r2SCAN meta-GGA gives the 193Ir nuclear gamma resonance (NGR) spectrum of Cr2NiIr9 intermetallic (P4/mmm, No. 123) a mean isomer shift δ with respect to metallic iridium of 0.57 mm/s.
r2SCAN meta-GGA predicts that the neodymium nickel boride Nd2Ni5B4 (C2/m, No. 12) has a shear elastic modulus of 75.4 GPa, a Young's modulus of 195 GPa, a Poisson's ratio σ of 0.29, a ρ of 7.66 g/cm^3, a K of 157 GPa and a universal anisotropy index A^U of 0.65.
r2SCAN meta-GGA predicts that the calcium platinum indium silicide Ca3PtIn3Si2 (P-62m, No. 189) has an EFG Vzz (Ca) of 0.78 ×10²¹ V/m², an asymmetry parameter η of the Ca EFG tensor of 0.28, an unsigned quadrupole coupling constant (QCC) of Ca of 0.769 MHz, a frequency of the uppermost Ca NQR line of 0.164 MHz, an EFG Vzz (In) of -8.85 ×10²¹ V/m² and an asymmetry parameter η of the In EFG tensor of 0.35.
r²SCAN+U predicts that the potassium cobalt fluoride K2Co2F7 (Ama2, No. 40) has an electron density-of-states effective mass of 19 m0, a conduction band effective density of states Nc at 300 K of 2e+21 per cm³, an energy distance to the next-lowest conduction band with the same spin orientation of 0.00 eV, a mh* of 29 m0, a DOS effective mass m*_DOS (holes) of 16 m0 and a 300 K effective density of valence-band states NV of 1.6e+21 per cm³.
r²SCAN+U gives YCr3(BO3)4 (R32) an electron density-of-states effective mass of 2.5 m0, a conduction band effective density of states Nc at 300 K of 1e+20 per cm³, an energy distance to the next-lowest conduction band with the same spin orientation of 0.03 eV, an E_CBM(opposite spin) − E_CBM of 0.76 eV, a mh* of 3.7 m0 and a DOS effective mass m*_DOS (holes) of 3.2 m0.
r2SCAN meta-GGA gives Y2ScZrO (P4/mmm) an unscreened Drude plasma energy of 2.36 eV, a smallest principal Drude plasma energy ħω_p of 1.94 eV, a position of the lowest plasmon resonance of 8.58 eV, a Q_LSP (−ε′/ε″) at 633 nm of 0.16, a solar absorptance of an opaque sample of 41 % and a luminous transmittance of a 10 nm thick film of 27 %.
r2SCAN meta-GGA gives La2Pd9Ag (P4/mmm) an EFG Vzz (La) of -0.64 ×10²¹ V/m², an asymmetry parameter η of the La EFG tensor of 0.00, an unsigned quadrupole coupling constant (QCC) of La of 3.17 MHz, a frequency of the uppermost La NQR line of 0.680 MHz, an EFG Vzz (Ag) of -0.13 ×10²¹ V/m² and an asymmetry parameter η of the Ag EFG tensor of 0.00.
r2SCAN meta-GGA predicts that PdPtZnGa intermetallic (F-43m, No. 216) has a shortest Pd–Ga distance of 2.65 Å, a shortest Pd–Zn distance of 2.65 Å and a shortest Pt–Zn distance of 2.65 Å.